Computed values

a free-standing (100) film of 8 cation layers cut from anatase (I41/amd) TiO2, 2×1 cell, with 2 × (O replaced by 2 F) on each face per 72 Å² cell by r2SCAN+rVV10 (remark: not checked against measurements) => surface stress along the cell's 7.55 Å edge (positive if tensile) 1.81 N/m, surface stress perpendicular to the cell's 7.55 Å edge (positive if tensile) 1.23 N/m, magnitude of the shear surface stress along the cell's 7.55 Å edge 0.00 N/m